TaNb2N3 [Amm2], (010) surface, 7.3 Å film by PBEsol => density of states N(E) averaged over approximately EF ± 0.2 eV 0.546 states/eV per atom
HfNb2CN2 [Immm], (001) surface, 18.8 Å film by PBE => density of states N(E) averaged over approximately EF ± 0.2 eV 0.411 states/eV per atom
trigonal Si2CGe(11-20) [P3m1, No. 156], 3.4 Å film by PBEsol => density of states N(E) averaged over approximately EF ± 0.2 eV 0.112 states/eV per atom
hexagonal HfMoN2(11-20) [P-6m2, No. 187], 4.4 Å film by PBEsol => density of states N(E) averaged over approximately EF ± 0.2 eV 0.674 states/eV per atom
orthorhombic ordered NiGe0.5Si0.5(110) [Pmm2, No. 25], 6.8 Å film by LDA => density of states N(E) averaged over approximately EF ± 0.2 eV 0.370 states/eV per atom
FePtNi2 [Pmmm] by PBEsol => density of states N(E) averaged over approximately EF ± 0.2 eV 1.082 states/eV per atom, average vF 2.644 10⁵ m/s, spin polarisation near the Fermi level -54.93 %, isotropic shear modulus μ (Hill approximation) 88.72 GPa, Hill-averaged Young's modulus 236.0 GPa, highest spin moment of any atom 2.821 μB
TaNb [Cmmm] by r2SCAN => density of states N(E) averaged over approximately EF ± 0.2 eV 1.308 states/eV per atom, average vF 5.623 10⁵ m/s
B1 indium(III) nitride(001), 7.0 Å film by r2SCAN => density of states N(E) averaged over approximately EF ± 0.2 eV 0.122 states/eV per atom
Pt2GeSi [Pmma] by WC => density of states N(E) averaged over approximately EF ± 0.2 eV 0.183 states/eV per atom
GaTaTe4 [P2/m] by LDA => density of states N(E) averaged over approximately EF ± 0.2 eV 0.518 states/eV per atom
blue gold (AuIn2), (110) surface plane, 6.9 Å film by r2SCAN (remark: doubtful) => density of states N(E) averaged over approximately EF ± 0.2 eV 0.395 states/eV per atom
Ag (elemental silver), thin (11-20)-oriented layer, about 7 Å thick by r²SCAN+D3(BJ) (remark: doubtful: the k-mesh, or the interpolation on it, may be too coarse) => density of states N(E) averaged over approximately EF ± 0.2 eV 0.240 states/eV per atom
L21 ScCu2In(110), 6.7 Å film by PBE => density of states N(E) averaged over approximately EF ± 0.2 eV 0.640 states/eV per atom
TiVSi4 [Amm2], (010) surface, 3.5 Å film by PBEsol => density of states N(E) averaged over approximately EF ± 0.2 eV 1.216 states/eV per atom
rhombohedral TaS2 (tantalum(IV) sulfide) [R-3m, No. 166], freestanding sheet, 4 layers by r²SCAN+D3(BJ) => density of states N(E) averaged over approximately EF ± 0.2 eV 0.511 states/eV per atom
hcp Ru [P63/mmc], (10-10) surface, 9.4 Å film by PBE => density of states N(E) averaged over approximately EF ± 0.2 eV 1.380 states/eV per atom
cubic Co (cobalt) [Fm-3m, No. 225], (110) surface plane, 16.2 Å film by PBE => density of states N(E) averaged over approximately EF ± 0.2 eV 1.181 states/eV per atom, spin polarisation near the Fermi level -73.00 %, highest spin moment of any atom 1.871 μB
NbWMoS6 [Cm], sheet, 2 layers by PBE+D3(BJ) => density of states N(E) averaged over approximately EF ± 0.2 eV 0.382 states/eV per atom
FeB4 (iron tetraboride), thin (010)-oriented layer, about 8 Å thick, with Ga for the outermost B by PBEsol => density of states N(E) averaged over approximately EF ± 0.2 eV 0.257 states/eV per atom, spin polarisation near the Fermi level -10.70 %, highest spin moment of any atom 0.727 μB
trigonal TiAlN2(11-20) [P3m1, No. 156], 7.9 Å film by r2SCAN => density of states N(E) averaged over approximately EF ± 0.2 eV 0.401 states/eV per atom
orthorhombic AuCuSn2(010) [Imm2, No. 44], 5.3 Å film by r2SCAN => density of states N(E) averaged over approximately EF ± 0.2 eV 0.579 states/eV per atom
rhombohedral Ti2Te2P [R-3m, No. 166] by optB88-vdW => density of states N(E) averaged over approximately EF ± 0.2 eV 0.474 states/eV per atom
orthorhombic ordered Zr0.5Ti0.5Si(010) [Pmc2_1, No. 26], 10.3 Å film by r2SCAN => density of states N(E) averaged over approximately EF ± 0.2 eV 0.660 states/eV per atom
C54-titanium disilicide(001), 8.5 Å film by r2SCAN => density of states N(E) averaged over approximately EF ± 0.2 eV 0.680 states/eV per atom